[LAK] Heusler FeCo2Ge (Fm-3m): net magnetic moment = 1.50 μB/atom; vs observed: saturation moment per atom 1.39 μB (at 4.2 or 5 K)
[LDA] CoMn3Te4 (P-3m1) (remark: not the ground state): net magnetic moment = 1.46 μB/atom
[BLYP] V2Ir3Cu3 (P-4m2), at 5 GPa: net magnetic moment = 0.20 μB/atom
[GGA-PBE] NiCo2FeB2 (Cm), +2% biaxial strain in the (001) plane: net magnetic moment = 0.76 μB/atom